Simulation summary

Crystal, Space group, Case, Method, Result
AlOs, "Pm-3m, No. 221", r2SCAN structure, r²SCAN+SOC, "product of bulk resistivity and electron mean free path, ρ₀λ, for constant mean free path 6.09 ×10⁻¹⁶ Ω m²"
Pt on Pd's site in free-standing monolayer PdS2 (pentagonal), -, -, r²SCAN+rVV10, equilibrium charge state at midgap 0.00 e